Simulation summary

## Mg diffusion along the Σ3 (112)[1-10] symmetric tilt grain boundary in fcc Al
RPBE results
remark: the same calculation in r2SCAN missed its lab check
ΔE_seg (reference: most stable solute site in bulk Al, negative = segregation favored): -0.20 eV